Calculated properties

| Crystal | Case | Method | Remark | Share of sites whose stable charge is +1 [%] |
|---|---|---|---|---|
| H_i in a-In-Sn-O (In:Sn = 1:1) | EF = EC, 12 sampled sites capable of trapping electrons | HSE06 (relaxed in HSE06) | a learned potential made the glass; not checked against measurements | 100 |